Simulation summary

At the B3LYP level, tetragonal CoSb2O6 (P4_2/mnm) (remark: in its own antiferromagnetic order) shows a magnetic moment of 0.00 μB/atom.